Computed values

formula  case  method  remark  mean energy of the minority-spin Sn p level in the conduction band (above the valence band edge) [eV]  bottom of the minority-spin Sn p level in the conduction band (above the valence band edge) [eV]  top of the minority-spin Sn p level in the conduction band (above the valence band edge) [eV]  filling of the minority-spin Sn p level in the conduction band [%]  share on Sn of the minority-spin Sn p level in the conduction band [%]
hexagonal AlN (P63mc) in which Sn substitutes for 1.39% of the Al (dopant concentration 6.7×10²⁰ cm⁻³)  neutral dopants in a periodic supercell, undoped r2SCAN lattice parameters, without SOC  TASK on r²SCAN geometries  not checked against measurements  6.58  6.42  6.65  0.0  30